Computed values

DD-PBE0 on HSE06 geometries gives Ge on La's site in hexagonal La2O3 (space group P-3m1) (charge 0, spin 1/2, about C3v symmetry, nucleus: La with 7 O at 2.35 to 2.67 Å, 3.48 Å from the atom with the most spin, mean of 3 alike) (remark: this charge is never the stable one) an atomic spin population (Voronoi partitioning) of 0.005 electrons.

PBEsol predicts that the band of the bend of OH bonded to Hf (the higher in wavenumber of 2 such; one mode per cell) at the reacting site after the step O-Hf(NEtMe)(OH)2* + H2O → O-Hf(OH)3* + HNEtMe (earlier: Hf(NEtMe)4 binds at O-H and loses NEtMe as HNEtMe, then H2O replaces the grafted group's NEtMe with OH, releasing HNEtMe (twice)) on α-cristobalite SiO2(101) with 4.9 single silanols per nm² (1.6 nm² cell) (remark: such values missed their lab check in r2SCAN+rVV10; the product may have lower forms; less sure, as it couples to atoms that were held) has a harmonic normal-mode frequency of 748 cm^-1.

r2SCAN+rVV10 predicts that initially clean Ir(100) after adsorption of 27.2 O atoms per nm² (A = 1.18 nm² per surface cell) (remark: a rebuilt layer, which a real surface needn't reach) has a ⟨q_Bader⟩ before modification, surface Ir sites taking up 1 added O of 0.08 e, an average Bader charge on surface Ir atoms with 1 added O, after surface modification of 0.28 e, an initial mean bond distance to back-bonded Ir neighbours, intact bonds, for surface Ir that takes up 1 added O of 2.712 Å and an avg. Ir-Ir back bond length, modified surface, intact bonds, surface Ir with 1 added O of 2.711 Å.

ωB97X-D3(BJ) predicts that the bimolecular gas-phase abstraction step H + RhH(PF3)4 → Rh(PF3)4 + H2 has a ΔS of reaction at 1 bar and 298 K of 35.0 J/(mol K) and a ΔZPVE from reactants to products of 3.7 kJ/mol.

r2SCAN+rVV10 on rev-vdW-DF2 geometries gives an ordered monolayer of the amine C8H19N (R-NH2 → RNH2*, R = octyl) on bare AlN(10-10) (3.24 molecules per nm², 1 per cell) (remark: not checked against measurements; protons moved, so the layer isn't quite the equation's product) a reaction energy per molecule relative to the uncoated surface and gas-phase molecules (negative = favorable) of -3.25 eV.

r2SCAN+rVV10 predicts that the band of the symmetric C-H stretch of CH3 bonded to C (one mode per cell) at the reacting site before the step O-H* + O-ZnEt* → (O)2Zn* + C2H6 (earlier: ZnEt2 binds at O-H and loses Et as C2H6) on a-InGaZnO4 terminated by OH at an areal density of 6.9 nm⁻² (A_cell = 1.2 nm²) (remark: one small patch, and a learned potential made the glass) has an average bond length for the stretching mode of 1.096 Å and a longitudinal Cartesian force constant between the bonded atoms of 29.0 eV/Å².

rev-vdW-DF2 predicts that AlH2F on Al/Ru-terminated RuAl(110) (remark: this method missed its lab check) has an adsorption energy E_ads (negative = bound) of -3.77 eV and a ΔE_f (vs. Al(s), HF(g), H2(g)) of -4.21 eV.

RPBE on r2SCAN geometries gives the recoil ejection of MgCl from the surface of (100) surface of MgO, initially bare, where 5.7 O per nm² are each replaced by 2 Cl (whole MgCl group kicked away from the surface along its normal, ligands shared with neighbours included, 5 Mg-Cl and 1 Cl-Mg surface bonds, Mg 1.42 Å below the topmost atom, 1.41 nm² slab cell at 0 K) (remark: not checked against measurements) an energy required to fully detach neutral MgCl without re-optimisation of either fragment of 6.21 eV.

r2SCAN gives S diffusion along the Σ13 (431)[-111] symmetric tilt grain boundary in fcc Cu (remark: this method missed its lab check; may depend on the cell's width) a Q = E_f + E_m along [-111] (E_f = 0 if no defect must form) of 1.28 eV, a change in diffusion activation energy from bulk to boundary (direction of lowest activation energy) of -0.19 eV and an activation enthalpy of s·δ·D_gb relative to volume diffusion, lowest-energy direction of -1.28 eV.

PBEsol at r2SCAN's lattice gives interstitial silicon (Si_i) in 3C-silicon carbide (space group F-43m, No. 216) (3C structure, net charge +3, tetrahedral (T_d) configuration) an average Si–C bond length over 4 bonds to the defect Si of 1.833 Å.

G0W0@ωB97X-D3(BJ)//ωB97X-D3(BJ) gives gaseous ZrMe2 (name: dimethylzirconium) (remark: not checked against measurements; a ground state's spin is unsure) a negative of the energy of occupied level 7 relative to vacuum, counted from the highest, degenerate levels grouped of 35.4 eV and a negative of the energy of occupied level 8 relative to vacuum, counted from the highest, degenerate levels grouped of 36.4 eV.

r2SCAN ΔSCF predicts that O on As's site next to Si on Al's site in zinc-blende AlAs (space group F-43m) (charge 0, atom: O with 3 Al at 1.89 Å, part of the defect) (remark: such values missed their lab check; one k-point can split like atoms by about 0.3 eV) has a ΔE_B(O 1s) relative to O_As (q = +1) of -0.69 eV, an O 1s initial-state CLS vs. O_As (q = +1) of -0.73 eV and a final-state component of the O 1s CLS (vs. O_As with q = +1) of 0.04 eV.

r2SCAN+rVV10 predicts that a W atom (in Cl4W; bonded to 4 Cl, and to 4 Ta of the surface) of the adsorbed product of the step WCl5 → WCl4* + Cl* on clean Ta(110) surface (adsorbed at an areal density of 0.81/nm²) (remark: the product may have lower forms) has a length of the shortest tungsten–chlorine bond of 2.47 Å, a longest W–Cl bond of 2.53 Å, a shortest adsorbate–surface W–Ta distance of 2.59 Å, a W-Ta bond length to surface (max) of 3.00 Å and a perpendicular height above the outermost heavy atom of the adsorbate-free substrate of 1.9 Å.

rev-vdW-DF2 predicts that the band of the symmetric N-H stretch of weakly hydrogen-bonded NH2 bonded to Hf and Si (one mode per cell) at the reacting site after the step N-H* + Hf(NMe2)4 → N-Hf(NMe2)3* + HNMe2 on β-Si3N4(0001) with 6.0 NH2/nm² and 6.0 NH/nm² (A_cell = 1.5 nm²) (remark: such values missed their lab check in r2SCAN+rVV10; the product may have lower forms) has a harmonic normal-mode frequency of 3338 cm^-1.

LAK on r2SCAN geometries gives a Zn atom (bonded to 5 O; 3.70 Å from the defect) at an O vacancy with one H 3.9 Å away (charge -1; as H on metal; the missing O was bonded to 1 In and 3 Zn; the metals nearest to the vacant site are Zn at 1.5 Å, Zn at 1.7 Å, Zn at 1.8 Å, Zn at 2.6 Å and Zn at 2.9 Å) in a-InZnO (In:Zn = 1:3) (remark: such values missed their lab check; a learned potential made the glass; metals trap two of the electrons, and in HSE06 such forms are almost never as stable as charge +1) a zinc-67 quadrupolar coupling C_Q of 18.4 MHz.

PBEsol ΔSCF on r2SCAN+rVV10 geometries predicts that a C atom (in C3H8N; bonded to 3 H and N) of reacted Hf(NEtMe)4 (split into C9H24HfN3 (on Mo and O) and C3H8N (on Mo)) on Mo(110)-(2×1) with 0.5 ML of O in threefold hollow sites (adsorbed at an areal density of 0.55/nm²) (remark: its lab check passed, but had no case like this; other products may be lower) has a C 1s core-level binding energy (CLBE, Fermi-level reference, aligned to one measured peak) of 285.01 eV.

r2SCAN with half a core hole gives an O atom (neighbours Ga at 1.87 Å (which has 5 O), In at 2.17 Å (6 O), In at 2.28 Å (6 O), In at 2.41 Å (6 O)) in a-InGaO (In:Ga = 2:1) (defect-free quenched configuration #8, spectral broadening 1 eV, measured ZnO peak used as the energy calibration standard) (remark: not checked against measurements; a learned potential made the glass) a maximum cross-section σ_max of the 1st of 2 O K-edge absorption peaks of 1.54 Mb and an O K-edge absorption cross section at the 2nd of 2 peaks of 0.94 Mb.

ωB97M-V/SMD//B3LYP-D4 gives the first transition state along the NH3-mediated Si–N hydrolysis pathway of an aqueous Si(OH)3-NHSi(OH)3 cluster representing Si3N4 (3 further explicit waters, etchant at 1 mol/L, associative path; at this point: Si-O forms and H transfer) a Wiberg bond index of the Si–N bond to the leaving group of 0.74, an intrinsic atomic orbital (IAO) charge on the Si center of 1.84 e, an IAO partial charge of the leaving nitrogen atom of -1.21 e and a Si-O WBO (bond being formed) of 0.29.

rev-vdW-DF2 predicts that an ordered monolayer of the alcohol C4H10O (R-OH → RO* + H*, R = butyl, H* on a surface anion) on clean rutile GeO2(110) slab (molecular coverage 4.2 nm⁻², 3 per periodic cell) (remark: not checked against measurements; sensitive to the slab's thickness; protons moved, so the layer isn't quite the equation's product) has a reaction energy per molecule relative to the uncoated surface and gas-phase molecules (negative = favorable) of -1.60 eV and an energy change per unit area on reaction of the gas with the uncoated surface (negative if energy is released) of -6.7 eV/nm².

rev-vdW-DF2 gives TaF* dissociation to Ta* + F* on Si-terminated TaSi2(10-12) at a preadsorbed SiCl density of 2.6 nm⁻² (lateral cell area: 1.53 nm²) (remark: this method puts whole depositions too far uphill) a reaction energy with each species adsorbed separately of 1.40 eV.

r2SCAN+rVV10 gives a freestanding (-111)-oriented monoclinic HfO2 (P21/c) thin film with a thickness of 6 cation layers (with 2 H2O taken up on each face, doped with 1 Si for Hf per 44 Å² cell, dopants in the outermost cation layer) (remark: this method missed its lab check; includes a lasting rearrangement of the host) a ΔE_seg of Si from the film centre (favourable if < 0) of -1.315 eV per Si.

r2SCAN predicts that Ni (space group Fm-3m) (in tension along [111], other stresses relaxed) (remark: the same calculation in PBEsol missed its lab check; in PBEsol an instability sets in before the peak) has an ideal tensile strength σ_ideal at the first Cauchy stress maximum of 36.0 GPa.

r2SCAN+rVV10 gives the reaction HF(g) → HF(surface, split or whole) on rearranged fluorinated m-ZrO2(-111) with surface F, after HF adsorption to a coverage of 6.0 nm⁻² (A = 1.33 nm² per surface cell) (remark: not checked against measurements; a rebuilt layer, which a real surface needn't reach) a coverage-averaged reaction energy, 4.5 nm⁻² → this coverage of -1.15 eV.

HSE06 predicts that Ge on Ga's site next to Mg on Ga's site in β-Ga2O3 (space group C2/m) (charge +1, spin 1/2, on the Ga site with 4 O at a mean 1.84 Å and the Ga site with 6 O at a mean 2.00 Å, about C1 symmetry, nucleus: Ga with 4 O at 1.82 to 1.91 Å, 3.25 Å from the atom with the most spin) (remark: the isotropic part lacks core polarization) has an isotropic hf interaction constant a of ⁶⁹Ga of -38.8 MHz and a b(⁶⁹Ga) (axial hf term, A∥ = a + 2b) of 0.56 MHz.